Simulation summary

Compound & System & Theory & Remark & Stable charge across the gap of Si [e] \\
\hline
Si dangling bond (backed by three O) with added H near the interface of SiO2 on Si(001) (model 4) & at a depth of 3.3 Å in amorphous SiO$_{2}$ from interface 1 & DFT-r2SCAN & one site in one model; shallow levels aren't counted; a lower structure may be missing & 0.00 \\